Calculated properties

With DFT (r2SCAN), we obtain for C6 Fe1 Fr2 Mn1 N6 in Fm$\bar{3}$m a field gradient Vzz (Fr) of 0.00 ×10²¹ V/m², a field gradient Vzz (Mn) of 0.00 ×10²¹ V/m², a field gradient Vzz (Fe) of 0.00 ×10²¹ V/m², a field gradient Vzz (C) of -6.20 ×10²¹ V/m², a field gradient's asymmetry (C) of 0.00 and a field gradient Vzz (N) of -5.72 ×10²¹ V/m². Calculations on In1 Sn2 Te3 in Immm with r²SCAN+rVV10 yield a field gradient Vzz (In) of -0.72 ×10²¹ V/m², a field gradient's asymmetry (In) of 0.22, a quadrupole coupling size (In) of 13.3 MHz, a highest NQR line (In) of 2.22 MHz, a field gradient Vzz (Sn) of 0.49 ×10²¹ V/m² and a field gradient's asymmetry (Sn) of 0.12. Calculations on RbNiIrCl6 in P312 with r²SCAN+U+rVV10 yield a field gradient Vzz (Rb) of -4.90 ×10²¹ V/m², a field gradient's asymmetry (Rb) of 0.00, a quadrupole coupling size (Rb) of 15.8 MHz, a highest NQR line (Rb) of 7.91 MHz, a field gradient Vzz (Ni) of 0.68 ×10²¹ V/m² and a field gradient's asymmetry (Ni) of 0.00. Calculations on LaEuH5 in I41md with DFT (r2SCAN) yield a field gradient Vzz (La) of -3.57 ×10²¹ V/m², a field gradient's asymmetry (La) of 0.21, a quadrupole coupling size (La) of 17.8 MHz, a highest NQR line (La) of 3.79 MHz, a field gradient Vzz (Eu) of 0.88 ×10²¹ V/m² and a field gradient's asymmetry (Eu) of 0.82. With DFT (r2SCAN), we obtain for SrPdPtP in Imm2 a field gradient Vzz (Sr) of 0.78 ×10²¹ V/m², a field gradient's asymmetry (Sr) of 0.11, a quadrupole coupling size (Sr) of 5.74 MHz, a highest NQR line (Sr) of 0.955 MHz, a field gradient Vzz (P) of -1.32 ×10²¹ V/m² and a field gradient's asymmetry (P) of 0.88. With DFT (r2SCAN), we obtain for SrGa3Ge in I4mm a field gradient Vzz (Sr) of 0.84 ×10²¹ V/m², a field gradient's asymmetry (Sr) of 0.00, a quadrupole coupling size (Sr) of 6.21 MHz, a highest NQR line (Sr) of 1.04 MHz, a field gradient Vzz (Ge) of -1.48 ×10²¹ V/m² and a field gradient's asymmetry (Ge) of 0.00. Calculations on Br6 Cs2 Mn1 Sr1 in P$\bar{3}$m1 with r²SCAN+U+rVV10 yield a field gradient Vzz (Cs) of 3.17 ×10²¹ V/m², a field gradient's asymmetry (Cs) of 0.00, a quadrupole coupling size (Cs) of 0.263 MHz, a highest NQR line (Cs) of 0.056 MHz, a field gradient Vzz (Sr) of -4.14 ×10²¹ V/m² and a field gradient's asymmetry (Sr) of 0.00. With DFT (r2SCAN), we obtain for Ag1 Ga3 Sc2 in Pmm2 a field gradient Vzz (Ag) of 13.8 ×10²¹ V/m² and a field gradient's asymmetry (Ag) of 0.14. Calculations on Ge1 O6 Se1 Sr1 in P$\bar{3}$1c with DFT (r2SCAN) yield a field gradient Vzz (Sr) of -7.99 ×10²¹ V/m², a field gradient's asymmetry (Sr) of 0.00, a quadrupole coupling size (Sr) of 58.9 MHz, a highest NQR line (Sr) of 9.82 MHz, a field gradient Vzz (Ge) of 1.78 ×10²¹ V/m² and a field gradient's asymmetry (Ge) of 0.00. Calculations on K4RhSbCl12 in P4/mmm with r²SCAN+rVV10 yield a field gradient Vzz (Sb) of 1.25 ×10²¹ V/m², a field gradient's asymmetry (Sb) of 0.00, a quadrupole coupling size (Sb) of 16.5 MHz and a highest NQR line (Sb) of 4.94 MHz. With DFT (r2SCAN), we obtain for Rh3 Si1 V2 in Cmmm a field gradient Vzz (Si) of 1.31 ×10²¹ V/m² and a field gradient's asymmetry (Si) of 0.22. With DFT (r2SCAN), we obtain for ScNb3C4 in Cmmm a field gradient Vzz (Sc) of 0.28 ×10²¹ V/m², a field gradient's asymmetry (Sc) of 0.19, a quadrupole coupling size (Sc) of 1.50 MHz and a highest NQR line (Sc) of 0.321 MHz.